Computed values

(01-12)-oriented Pb8InRb5 surface (R-3m), Rb (out of RbPb) termination above Pb (out of RbPb) and Rb, from the bulk band edges by DFT (r2SCAN) → ionization energy 2.23 eV
La5CuTi2O7S5 (Pnma), (100) surface, ending in S over O, from the bulk band edges by hybrid DFT (HSE06) → ionization energy 5.27 eV
(110)-oriented cubic Sc2O3 surface, Sc termination above 3 O, from the bulk band edges by DFT (r2SCAN) → ionization energy 5.76 eV
(101)-oriented V2YLaO8 surface (I-4m2), Y termination above 2 O, from the bulk band edges by DFT (r2SCAN) → ionization energy 6.27 eV
(01-12)-oriented PtAg2F6 surface (R-3), F termination above Ag, from the bulk band edges by r²SCAN+rVV10 → ionization energy 7.92 eV
(11-20)-oriented 2H-InAgO2 surface (P63/mmc), InAgO2 termination above InAgO2, from the bulk band edges by DFT (r2SCAN) → ionization energy 5.21 eV
(0001)-oriented A-Gd2O3 surface, O termination above Gd, from the bulk band edges by DFT (r2SCAN) → ionization energy 6.24 eV
CaMgSi (Pnma), (101) surface, ending in CaSi over Ca, from the bulk band edges by hybrid DFT (HSE06) → ionization energy 2.94 eV
Zn3SeS2 (Cc), (13-3) surface, ending in Zn3SeS2 over Zn3SeS2, from the bulk band edges by DFT (r2SCAN) → ionization energy 6.17 eV
(20-1)-oriented GaInCu2Te2Se2 surface (C2), CuInSe2 termination above Te, from the bulk band edges by r²SCAN+rVV10 → ionization energy 4.87 eV
Ca2MgWO6 (P21/c), (001) surface, ending in Ca2O2 over 2 O, from the bulk band edges by hybrid DFT (HSE06) → ionization energy 6.07 eV
(110)-oriented CdHg2MgS4 surface (I-42m), MgCdS2 termination above Hg2S2, from the bulk band edges by hybrid DFT (HSE06) → ionization energy 6.35 eV
Ag2AlAsSe4 (I-4), (110) surface, ending in AgAlSe2 over Se, from the bulk band edges by r²SCAN+rVV10 → ionization energy 5.35 eV
(111)-oriented yellow TlI surface, Tl termination above I, from the bulk band edges by hybrid DFT (HSE06) → ionization energy 5.76 eV; vs observed: TlI (Cmcm): ionisation energy 5.6 eV (photoelectric emission)
(001)-oriented PbFCl-type LaOCl surface, Cl termination above La, from the bulk band edges by DFT (r2SCAN) → ionization energy 7.47 eV
CsMgBr3 (P63/mmc), (21-30) surface, ending in half a plane of Br over Br (out of CsBr), Cs (out of CsBr), half a plane of Br and 2 Mg, from the bulk band edges by hybrid DFT (HSE06) → ionization energy 7.24 eV